PET-OMAD-S (machine-learned potential) gives PZT 50/50 (I4mm) (remark: doubtful: the cell and its end members may not have kept one structure) an alloy formation enthalpy from the P4mm parent compounds PbTiO3 and PbZrO3 of 3.520 meV atom⁻¹.